Simulation summary

crystal & symmetry & case & functional & distance from the Mo atom to its nearest neighbour, S (charge +2) [Å] & displacement of the Mo atom from the lattice site (charge +2) [Å] & distance from the Mo atom to its nearest neighbour, S (charge +1) [Å] & displacement of the Mo atom from the lattice site (charge +1) [Å] & distance from the Mo atom to its nearest neighbour, S (charge 0) [Å] & displacement of the Mo atom from the lattice site (charge 0) [Å] \\
\hline
ordered ZnSe0.25S0.75 & P-43m & Mo_Zn defect, alloy with an ordered atomic arrangement & DD-RSH-CAM & 2.30 & 0.02 & 2.37 & 0.22 & 2.41 & 0.28 \\